Computed values

GaAgSe₂ (P4̄m2); HSE06; computed smallest direct gap: 0.937 eV [expt.: GaAgSe2 (chalcopyrite, I-42d): band gap 1.83 eV (300 K)]